Calculated properties

1. Ba2SiTe4 (space group P21/m), (0 1 0) facet, top layer Te, then Ba2SiTe2, from the bulk band edges: HSE06 electron affinity 3.67 eV
2. KMnO4 (space group Pnma), (001) surface, ending in O over O and K, from the bulk band edges: HSE06 electron affinity 5.25 eV
3. cubic perovskite BZO, (2 1 0) facet, top layer BaO, then ZrO2, from the bulk band edges: r²SCAN electron affinity 0.80 eV
4. wolframite-type MgWO4 (space group P2/c), (110) surface, ending in 2 O over MgW, from the bulk band edges: HSE06 electron affinity 3.57 eV
5. monostrontium ruthenate (space group P21/m), (1 0 0) facet, top layer O, then Sr, from the bulk band edges: HSE06 electron affinity 3.03 eV
6. bismuth metasilicate (space group Cmc21), (3 1 0) facet, top layer O, then O, from the bulk band edges: HSE06 electron affinity 3.27 eV
7. WSiO5 (space group C2/c), (1 0 -1) facet, top layer a half-occupied layer of SiO, then O, from the bulk band edges: HSE06 electron affinity 6.38 eV
8. PtGaTaO6 (space group P42nm), (1 0 0) facet, top layer 3 O, then PtGaTa, from the bulk band edges: HSE06 electron affinity 5.86 eV
9. SbAs3Te6 (space group P21/m), (1 0 -2) facet, top layer Te, then SbTe, from the bulk band edges: HSE06 electron affinity 4.19 eV
10. Sr3Al2N4 (space group Pnna), (010) surface, ending in half a plane of SrAl over N, from the bulk band edges: r²SCAN electron affinity -0.61 eV
11. iridium triarsenide (space group Im-3), (3 1 0) facet, top layer As, then 2 As and 2 As, from the bulk band edges: HSE06 electron affinity 3.88 eV
12. trithorium tetranitride (space group R-3m), (0001) facet, top layer N, then Th, from the bulk band edges: r²SCAN electron affinity 2.64 eV
13. Cu4CdZnSn2S8 (space group P-42m), (1 1 0) facet, top layer a half-occupied layer of Cu4S4, then CdZnSn2S4, from the bulk band edges: HSE06 electron affinity 4.62 eV
14. C14H8N2O6U (space group P-1), (0 1 -2) facet, top layer O, then H, from the bulk band edges: r2SCAN+rVV10 electron affinity 4.71 eV
15. Cs3TbF6 (space group Fm-3m), (1 0 0) facet, top layer a half-occupied layer of Cs, then F, from the bulk band edges: r²SCAN (remark: 4f levels left out) electron affinity 0.27 eV
16. rhombohedral lanthanum nickel manganese oxide (space group R-3), (10-14) facet, top layer 2 O, then La2NiMnO2, from the bulk band edges: r2SCAN+U electron affinity 4.22 eV
17. dicalcium manganate (space group I4/mmm), (1 0 1) facet, top layer O, then Ca, from the bulk band edges: HSE06 electron affinity 3.40 eV
18. Hf3GeO8 (space group P-43m), (100) surface, ending in 2 O over 2 Hf, from the bulk band edges: HSE06 electron affinity 2.78 eV
19. β-vanadia, (1 0 -2) facet, top layer a half-occupied layer of O, then O (out of VO), O, V, V (out of VO), a half-occupied layer of O and O, from the bulk band edges: HSE06 electron affinity 6.99 eV; vs experiment: V2O5 (Pmmn): electron affinity = 6.46 eV
20. NbBr4 (space group C2/m), (001) surface, ending in 2 Br over Br, from the bulk band edges: HSE06 electron affinity 5.15 eV
21. Sr2ScO3F (space group P4/nmm), (1 0 0) facet, top layer Sr2ScO3F, then Sr2ScO3F, from the bulk band edges: HSE06 electron affinity -0.22 eV
22. Er(SeO3)Cl (space group Pnma), (1 0 1) facet, top layer O (out of SeO), then Se (out of SeO) and Cl, from the bulk band edges: r²SCAN (remark: 4f levels left out) electron affinity 3.01 eV
23. piemontite (Ca2MnAl2Si3O12(OH)), (1 0 0) facet, top layer Ca, then O, O and O, from the bulk band edges: HSE06 electron affinity 2.74 eV
24. V2P4S13 (space group P-1), (001) surface, ending in S over S, from the bulk band edges: HSE06 electron affinity 5.18 eV